DFT results

compound	space group	case	theory	remark	result
SrCa₂YPd	P4/mmm, tetragonal	-	DFT-HSE06	-	electronic DOS in a window of about ±0.4 eV centered on the Fermi energy 0.732 states/eV per atom
Sc₄Rh₂CoZn	R-3m, rhombohedral	substitutional lanthanum impurity at the scandium site (LaSc) (next to 1 Co, 4 Rh, 6 Sc and 3 Zn), 1 out of 16	MS0	-	electronic DOS in a window of about ±0.4 eV centered on the Fermi energy 0.516 states/eV per atom
MgRh₂Si	P4/mmm, tetragonal	neutral magnesium vacancy (VMg), periodic cell with 32 atoms	DFT-r2SCAN	-	electronic DOS in a window of about ±0.4 eV centered on the Fermi energy 0.299 states/eV per atom
Ba₄BiSe₂	I4₁/amd, tetragonal	substitutional yttrium impurity at the barium site (YBa), 1 out of 16	DFT-r2SCAN	-	electronic DOS in a window of about ±0.4 eV centered on the Fermi energy 0.661 states/eV per atom
HfPdZn₄	P4/mmm, tetragonal	-	DFT-PBEsol	-	electronic DOS in a window of about ±0.4 eV centered on the Fermi energy 0.453 states/eV per atom
YAu5	F-43m	Ni substituting for Au (6-fold site), 20% Ni	DFT (LDA)	-	electronic DOS in a window of about ±0.4 eV centered on the Fermi energy 0.499 states/eV per atom
AgIn	P6/mmm	Au substituting for Ag, 1 in 18	DFT-HSE06	-	electronic DOS in a window of about ±0.4 eV centered on the Fermi energy 0.319 states/eV per atom
tetragonal Pt₂Si	-	substitutional calcium impurity at the platinum site (CaPt), 1 out of 16	DFT-r2SCAN	-	electronic DOS in a window of about ±0.4 eV centered on the Fermi energy 0.412 states/eV per atom
moncheite (PtTe₂)	-	substitutional sulfur impurity at the tellurium site (STe), 1 out of 18	MS-PBEl	-	electronic DOS in a window of about ±0.4 eV centered on the Fermi energy 0.377 states/eV per atom
TiCo4Cu	F-43m	Pt substituting for Cu, 1 in 4	DFT-r2SCAN	doubtful	electronic DOS in a window of about ±0.4 eV centered on the Fermi energy 0.921 states/eV per atom; electron spin polarization in an energy window around E_F -57.00 %; net magnetic moment of the simulation cell (spin only) 22.06 μ_B; largest single-site spin moment (m_max) 1.670 μ_B
Ti3MoAl2	P-3m1	neutral Mo-on-Al antisite, 54-atom cell	rev-vdW-DF2	-	electronic DOS in a window of about ±0.4 eV centered on the Fermi energy 0.618 states/eV per atom
Y₄AgSeS₂	P2/m, monoclinic	-	DFT (LDA)	-	electronic DOS in a window of about ±0.4 eV centered on the Fermi energy 0.540 states/eV per atom